{"compound": "RbMgAgTe2", "space_group": "I-4m2", "method": "GGA-PBEsol", "C33 [GPa]": 36.02, "C44 [GPa]": 8.10, "isotropic Poisson ratio (VRH)": 0.298, "aggregate compressional wave velocity VP [km s⁻¹]": 2.727, "polycrystalline transverse sound velocity [km s⁻¹]": 1.463, "elastic-constant Debye temperature TD [K]": 155.3}
{"compound": "Ru2NiSnSi2", "space_group": "P4/mmm", "method": "r²SCAN", "C33 [GPa]": 299.8, "C44 [GPa]": 44.90, "isotropic Poisson ratio (VRH)": 0.365, "aggregate compressional wave velocity VP [km s⁻¹]": 5.583, "polycrystalline transverse sound velocity [km s⁻¹]": 2.573, "elastic-constant Debye temperature TD [K]": 362.9}
{"compound": "BaCdPCl", "space_group": "R3m", "system": "using the BaSrPCl cell parameters", "method": "r²SCAN", "C33 [GPa]": 4.83, "C44 [GPa]": 1.45, "isotropic Poisson ratio (VRH)": 0.216}
{"compound": "Hf3ScBi2As2", "space_group": "P3m1", "method": "r²SCAN", "C33 [GPa]": 165.9, "C44 [GPa]": 90.63, "isotropic Poisson ratio (VRH)": 0.265, "aggregate compressional wave velocity VP [km s⁻¹]": 4.110, "polycrystalline transverse sound velocity [km s⁻¹]": 2.324, "elastic-constant Debye temperature TD [K]": 271.9}
{"compound": "Ni5AuIn9", "space_group": "P31m", "method": "GGA-PBEsol", "C33 [GPa]": 211.8, "C44 [GPa]": 52.27, "isotropic Poisson ratio (VRH)": 0.304, "aggregate compressional wave velocity VP [km s⁻¹]": 4.292, "polycrystalline transverse sound velocity [km s⁻¹]": 2.278, "elastic-constant Debye temperature TD [K]": 289.0}
{"compound": "Zr2MoGe2", "space_group": "P4/mbm", "system": "using the Ti2MoGe2 cell parameters", "method": "HSE06", "C33 [GPa]": 420.4, "C44 [GPa]": 208.4, "isotropic Poisson ratio (VRH)": 0.269, "aggregate compressional wave velocity VP [km s⁻¹]": 7.365, "polycrystalline transverse sound velocity [km s⁻¹]": 4.139, "elastic-constant Debye temperature TD [K]": 551.5}
{"compound": "zircon-type LuVO4", "method": "r²SCAN", "C33 [GPa]": 328.4, "C44 [GPa]": 49.99, "isotropic Poisson ratio (VRH)": 0.332, "aggregate compressional wave velocity VP [km s⁻¹]": 6.019, "polycrystalline transverse sound velocity [km s⁻¹]": 3.016, "elastic-constant Debye temperature TD [K]": 430.1}
{"compound": "Zr3NbMg2C2", "space_group": "P3m1", "method": "HSE06", "C33 [GPa]": 182.5, "C44 [GPa]": 24.69, "isotropic Poisson ratio (VRH)": 0.286, "aggregate compressional wave velocity VP [km s⁻¹]": 5.846, "polycrystalline transverse sound velocity [km s⁻¹]": 3.199, "elastic-constant Debye temperature TD [K]": 404.1}
{"compound": "Sc5IrGa2", "space_group": "I4/mmm", "system": "on the lattice of Ti5IrGa2", "method": "r²SCAN", "C33 [GPa]": 189.1, "C44 [GPa]": 94.26, "isotropic Poisson ratio (VRH)": 0.401, "aggregate compressional wave velocity VP [km s⁻¹]": 5.726, "polycrystalline transverse sound velocity [km s⁻¹]": 2.326, "elastic-constant Debye temperature TD [K]": 314.7}
{"compound": "RhTi4Al5", "space_group": "P4/mmm", "method": "HSE06", "C33 [GPa]": 180.7, "C44 [GPa]": 122.1, "isotropic Poisson ratio (VRH)": 0.245, "aggregate compressional wave velocity VP [km s⁻¹]": 7.228, "polycrystalline transverse sound velocity [km s⁻¹]": 4.200, "elastic-constant Debye temperature TD [K]": 556.0}
{"compound": "HfNbGaC", "space_group": "P-6m2", "method": "HSE06", "C33 [GPa]": 276.2, "C44 [GPa]": 130.7, "isotropic Poisson ratio (VRH)": 0.231, "aggregate compressional wave velocity VP [km s⁻¹]": 5.788, "polycrystalline transverse sound velocity [km s⁻¹]": 3.422, "elastic-constant Debye temperature TD [K]": 456.0}
{"compound": "LuAgO2", "space_group": "P6_3/mmc", "method": "GGA-PBEsol", "C33 [GPa]": 296.6, "C44 [GPa]": 10.08, "isotropic Poisson ratio (VRH)": 0.378}
{"compound": "Cu3NbS4", "space_group": "I-42m", "system": "using the Cu3NbSe4 cell parameters", "method": "GGA-PBEsol", "C33 [GPa]": 60.60, "C44 [GPa]": 24.86, "isotropic Poisson ratio (VRH)": 0.247, "aggregate compressional wave velocity VP [km s⁻¹]": 4.050, "polycrystalline transverse sound velocity [km s⁻¹]": 2.346, "elastic-constant Debye temperature TD [K]": 280.0}
{"compound": "K2TeI6", "space_group": "R-3", "method": "HSE06+D3", "C33 [GPa]": 12.31, "C44 [GPa]": 4.11, "isotropic Poisson ratio (VRH)": 0.333}
{"compound": "GaBSb2", "space_group": "R3m", "method": "GGA-PBEsol", "C33 [GPa]": 160.0, "C44 [GPa]": 36.86, "isotropic Poisson ratio (VRH)": 0.250, "Vickers hardness HV from an empirical formula [GPa]": 6.181, "aggregate compressional wave velocity VP [km s⁻¹]": 4.579, "polycrystalline transverse sound velocity [km s⁻¹]": 2.642}
{"compound": "LaRhGa4Si2", "space_group": "P4/mmm", "method": "GGA-PBEsol", "C33 [GPa]": 152.0, "C44 [GPa]": 54.77, "isotropic Poisson ratio (VRH)": 0.334, "aggregate compressional wave velocity VP [km s⁻¹]": 4.790, "polycrystalline transverse sound velocity [km s⁻¹]": 2.391, "elastic-constant Debye temperature TD [K]": 305.1}
{"compound": "Ti2CoNi2Si4", "space_group": "P-3m1", "method": "r²SCAN", "C33 [GPa]": 228.3, "C44 [GPa]": 43.13, "isotropic Poisson ratio (VRH)": 0.354, "aggregate compressional wave velocity VP [km s⁻¹]": 6.816, "polycrystalline transverse sound velocity [km s⁻¹]": 3.236, "elastic-constant Debye temperature TD [K]": 451.9}
{"compound": "Mg4Au3Pb", "space_group": "R-3m", "method": "GGA-PBEsol", "C33 [GPa]": 87.78, "C44 [GPa]": 19.63, "isotropic Poisson ratio (VRH)": 0.362, "aggregate compressional wave velocity VP [km s⁻¹]": 3.209, "polycrystalline transverse sound velocity [km s⁻¹]": 1.491, "elastic-constant Debye temperature TD [K]": 187.4}
{"compound": "SnGeSe4", "space_group": "P-42c", "method": "r²SCAN", "C33 [GPa]": 35.58, "C44 [GPa]": 20.70, "isotropic Poisson ratio (VRH)": 0.303, "aggregate compressional wave velocity VP [km s⁻¹]": 2.822, "polycrystalline transverse sound velocity [km s⁻¹]": 1.499, "elastic-constant Debye temperature TD [K]": 161.4}
{"compound": "Sr2WO4", "space_group": "I4/mmm", "method": "GGA-PBEsol", "C33 [GPa]": 249.4, "C44 [GPa]": 53.63, "isotropic Poisson ratio (VRH)": 0.302, "aggregate compressional wave velocity VP [km s⁻¹]": 5.925, "polycrystalline transverse sound velocity [km s⁻¹]": 3.155, "elastic-constant Debye temperature TD [K]": 435.9}
{"compound": "Sc4BiSe3", "space_group": "I4/mmm", "method": "GGA-PBEsol", "C33 [GPa]": 198.6, "C44 [GPa]": 24.06, "isotropic Poisson ratio (VRH)": 0.282, "aggregate compressional wave velocity VP [km s⁻¹]": 4.740, "polycrystalline transverse sound velocity [km s⁻¹]": 2.610, "elastic-constant Debye temperature TD [K]": 311.8}
{"compound": "ZrP2O6F2", "space_group": "P-3m1", "method": "r²SCAN+D3(BJ)", "C33 [GPa]": 17.72, "C44 [GPa]": 25.44, "isotropic Poisson ratio (VRH)": 0.201}
{"compound": "MgCdZn4Se6", "space_group": "P3m1", "method": "r²SCAN", "C33 [GPa]": 114.2, "C44 [GPa]": 19.16, "isotropic Poisson ratio (VRH)": 0.325, "aggregate compressional wave velocity VP [km s⁻¹]": 4.257, "polycrystalline transverse sound velocity [km s⁻¹]": 2.169, "elastic-constant Debye temperature TD [K]": 250.2}
{"compound": "SrNb2O6", "space_group": "P-31m", "method": "GGA-PBEsol", "C33 [GPa]": 96.77, "C44 [GPa]": 37.63, "isotropic Poisson ratio (VRH)": 0.316, "aggregate compressional wave velocity VP [km s⁻¹]": 5.729, "polycrystalline transverse sound velocity [km s⁻¹]": 2.974, "elastic-constant Debye temperature TD [K]": 409.0}
{"compound": "V2NbIr3", "space_group": "P4/mmm", "method": "r²SCAN", "C33 [GPa]": 448.3, "C44 [GPa]": 148.0, "isotropic Poisson ratio (VRH)": 0.316, "aggregate compressional wave velocity VP [km s⁻¹]": 5.497, "polycrystalline transverse sound velocity [km s⁻¹]": 2.853, "elastic-constant Debye temperature TD [K]": 391.2}
{"compound": "YB2", "space_group": "P6/mmm", "system": "on the lattice of NpB2", "method": "GGA-PBEsol", "C33 [GPa]": 393.4, "C44 [GPa]": 194.4, "isotropic Poisson ratio (VRH)": 0.232, "aggregate compressional wave velocity VP [km s⁻¹]": 8.789, "polycrystalline transverse sound velocity [km s⁻¹]": 5.189, "elastic-constant Debye temperature TD [K]": 783.7}
{"compound": "Hf4ZrN4", "space_group": "I4/m", "method": "r²SCAN", "C33 [GPa]": 412.4, "C44 [GPa]": 116.8, "isotropic Poisson ratio (VRH)": 0.275, "aggregate compressional wave velocity VP [km s⁻¹]": 5.766, "polycrystalline transverse sound velocity [km s⁻¹]": 3.214, "elastic-constant Debye temperature TD [K]": 453.3}
{"compound": "NbW2MoSe8", "space_group": "P3m1", "method": "rVV10", "C33 [GPa]": 56.75, "C44 [GPa]": 12.19, "isotropic Poisson ratio (VRH)": 0.254}
{"compound": "MgYRh2Ga2", "space_group": "P-3m1", "method": "GGA-PBEsol", "C33 [GPa]": 132.9, "C44 [GPa]": 59.72, "isotropic Poisson ratio (VRH)": 0.285, "aggregate compressional wave velocity VP [km s⁻¹]": 4.969, "polycrystalline transverse sound velocity [km s⁻¹]": 2.723, "elastic-constant Debye temperature TD [K]": 350.3}
{"compound": "In3GaP4", "space_group": "I-42m", "system": "on the lattice of In3GaAs4", "method": "r²SCAN", "C33 [GPa]": 76.90, "C44 [GPa]": 44.29, "isotropic Poisson ratio (VRH)": 0.174, "aggregate compressional wave velocity VP [km s⁻¹]": 4.674, "polycrystalline transverse sound velocity [km s⁻¹]": 2.936, "elastic-constant Debye temperature TD [K]": 321.0}
{"compound": "CsRbPdC2", "space_group": "P3m1", "method": "HISS+SOC", "C33 [GPa]": 207.0, "C44 [GPa]": 4.73, "isotropic Poisson ratio (VRH)": 0.322}
{"compound": "NbAuGa", "space_group": "P-6m2", "method": "r²SCAN", "C33 [GPa]": 242.3, "C44 [GPa]": 81.75, "highest Gamma-point phonon wavenumber of the calculated cell [cm⁻¹]": 229.6, "isotropic Poisson ratio (VRH)": 0.329, "aggregate compressional wave velocity VP [km s⁻¹]": 4.694, "polycrystalline transverse sound velocity [km s⁻¹]": 2.369}